Simulation summary

formula & case & functional & remark & core-level Ga 2p3/2 binding-energy shift (relative to Ga bonded to 3 C in gaseous GaMe3) [eV] \\
\hline
β-Si3N4(10-10) with 4.5 NH2 and 4.5 NH per nm² & Ga atom (bonded to 3 C, and to N of the surface) of intact adsorbed GaMe3, coverage 0.76 per nm² & PBEsol ΔSCF on r2SCAN+rVV10 geometries & not checked against measurements & -2.77 \\